Simulation summary

We ran MS-PBEl on the (110) facet of cubic Rb3Bi (12.6 Å thick layer) and found that its ionization energy is 2.26 eV.
When a sheet of SbTeBr (P3m1) (2 layers) is calculated with HSE06+D3(BJ) (remark: doubtful), the ionization energy is 6.70 eV.
When the (11-20) facet of BaAgP (P6_3/mmc, No. 194) (8.9 Å thick layer) is calculated with HSE, the ionization energy is 3.49 eV.
We ran r²SCAN on the (11-20) facet of AgInSeTe (R3m, No. 160) (6.7 Å thick layer) and found that its ionization energy is 5.35 eV.